Computed values

cubic Sc-Cu-Hg compound ScCu₄Hg [F-43m, No. 216] was studied in r²SCAN, where its magnetization M equals 0.00 μB/atom.
trigonal Li-Au-Ga compound LiAu₂Ga₂ [P-3m1, No. 164] was studied in r2SCAN+rVV10, where its magnetization M equals 0.00 μB/atom.
triclinic Pd-Cu-Al compound Pd₄Cu₅Al [P-1, No. 2] was studied in r²SCAN, where its magnetization M equals 0.00 μB/atom.
YHg2Te [Cmcm] was studied in r2SCAN+rVV10, where its magnetization M equals 0.00 μB/atom.
tetragonal neodymium tungsten nitride Nd₃W₂N₆ [I4/mmm, No. 139] was studied in r²SCAN (remark: 4f moments left out), where its magnetization M equals 0.00 μB/atom.
Within r²SCAN, anti-Ruddlesden–Popper Ca₄As₂O is found to have a magnetization M of 0.00 μB/atom.
tetragonal La-Sc-Pd compound LaScPd [P4/nmm, No. 129] was studied in r²SCAN, where its magnetization M equals 0.00 μB/atom.
Within r2SCAN+U, orthorhombic strontium copper oxide Sr₃Cu₂O₅ [Immm, No. 71] is found to have a magnetization M of 0.00 μB/atom.
trigonal V-Cr-Os compound V₄CrOs [P3m1, No. 156] was studied in r²SCAN (remark: the magnetic order is undecided), where its magnetization M equals 0.01 μB/atom.
Within r²SCAN, monoclinic Ba₃Gd₂O₇ [C2/m, No. 12] is found to have a magnetization M of 0.00 μB/atom.
Within r²SCAN, La4Rh3Au [Pmm2] is found to have a magnetization M of 0.00 μB/atom.
Within B3LYP, the indium phosphide InP is found to have a magnetization M of 0.00 μB/atom.
MnBe3 [P4/mmm] was studied in r²SCAN, where its magnetization M equals 0.00 μB/atom.
Within r2SCAN+U, orthorhombic lanthanum molybdenum oxide LaMoO₃ [Pnma, No. 62] is found to have a magnetization M of 0.00 μB/atom.
rock-salt ScAs was studied in r2SCAN+rVV10, where its magnetization M equals 0.00 μB/atom.
Within r²SCAN, cubic Zr-Au-Al compound Zr₃Au₂Al [Fd-3m, No. 227] is found to have a magnetization M of 0.00 μB/atom.